First-principles data

Formula; Symmetry; Theory; Result
Li5Ni3Si4; P-3m1; r²SCAN; net magnetization 0.0 μ_B/atom
CsAuF4; Immm; HSE06; computed E_g^dir 4.76 eV
Hf5Os4Pd; P4/mmm; PBE; "mass density 16.59 g/cm^3; ΔE vs. competing phases 16 meV atom⁻¹; cohesive energy (E_coh) 7.58 eV/atom; DOS at the Fermi level 0.41 per eV per atom"
Li6CS; P4/mmm; r2SCAN+rVV10; "mass density 1.66 g/cm^3; ΔE vs. competing phases 292 meV atom⁻¹; cohesive energy (E_coh) 2.87 eV/atom"
RbNaCdO2; I-4m2; r²SCAN; high-frequency dielectric constant ε_∞ (r2SCAN) 3.67
MoP2O7; P-1; r2SCAN+U; net magnetization 0.0 μ_B/atom
Cs2PdAs2; Cmcm; PBE; formation energy from the elements -0.3 eV/atom
LuScAs2; P-4m2; r²SCAN; net magnetization 0.0 μ_B/atom